DFT results

HfZrO4 (Pc), Rh_{Hf}, spin state with total moment 1 μB for defect charge -2 and 0 μB for defect charge -3, metastable form of the defect at charge -2; DD-r²SCAN (remark: such values missed their lab check); vertical photoluminescence energy for electron capture at charge -2 1.00 eV; vertical photoionization energy for electron emission from charge state -3 3.40 eV
monoclinic InGaZnO4 (P2/m), W_{In}–F_{i} complex, ordered cation arrangement, at the In site with 6 O nearest neighbours, mean distance 2.19 Å, net magnetization 0 μB in charge state +2 and 1 μB in charge state +1, metastable structure in charge state +1; DD-r²SCAN (remark: such values missed their lab check); vertical photoluminescence energy for electron capture at charge +2 0.12 eV; vertical photoionization energy for electron emission from charge state +1 2.41 eV; vertical optical emission energy, defect to valence band, charge +1 before capture 1.67 eV; vertical photoionisation energy for hole release from charge state +2 3.96 eV
diamond cubic Si (Fd-3m), Se on Si's site next to Te on Si's site, net spin 0 μB at charge +2 and 1 μB at charge +1; HSE06 (remark: such energies were too low in their lab check); vertical photoluminescence energy for electron capture at charge +2 0.34 eV; vertical photoionization energy for electron emission from charge state +1 0.41 eV; vertical optical emission energy, defect to valence band, charge +1 before capture 0.73 eV; vertical photoionisation energy for hole release from charge state +2 0.80 eV
α-quartz SiO2, C_{O}–F_{O} complex, μ_tot(q = +3) = 0 μB, μ_tot(q = +2) = 1 μB; HSE06 (remark: one charge is never the lowest (negative U); the pair isn't bound at some charges; an unsure charge correction; such energies were too low in their lab check); vertical photoluminescence energy for electron capture at charge +3 5.00 eV; vertical photoionisation energy for hole release from charge state +3 2.82 eV
monoclinic ZrO2 (P21/c), C on O's site, on the O site with 4 Zr neighbours at a mean 2.21 Å, net spin 1 μB at charge -1 and 0 μB at charge -2; HSE06 (remark: one charge is never the lowest (negative U); the host also self-traps holes; such energies were too low in their lab check); vertical optical emission energy, defect to valence band, charge -2 before capture 1.86 eV; vertical photoionisation energy for hole release from charge state -1 3.73 eV
rutile SnO2, Ga_{Sn}, spin state with total moment 2 μB for defect charge +1 and 1 μB for defect charge 0, metastable form of the defect at charge 0; HSE06 (remark: such energies were too low in their lab check); vertical photoluminescence energy for electron capture at charge +1 1.13 eV; vertical photoionisation energy for hole release from charge state +1 1.73 eV
4H-SiC (P63mc), Mg_{Si}–Ti_{Si} complex, Si_h–Si_k site pair, M(q = +1) = 3 μ_B, M(q = 0) = 2 μ_B; HSE06 (remark: the spin is unsure; the pair isn't bound at some charges; such energies were too low in their lab check); vertical photoluminescence energy for electron capture at charge +1 2.69 eV; vertical photoionisation energy for hole release from charge state +1 0.46 eV
β-Ga2O3, C_{O}–H_{i} complex, O site with 3 Ga ligands, mean bond length 1.91 Å, net spin moment 1 μB when the charge is +2 and 0 μB when it is +1, metastable geometry at charge +1; DD-r²SCAN (remark: it has rearranged away from the named sites; one charge is never the lowest (negative U); the host also self-traps holes; such values missed their lab check); vertical optical emission energy, defect to valence band, charge +1 before capture 1.12 eV; vertical photoionisation energy for hole release from charge state +2 4.89 eV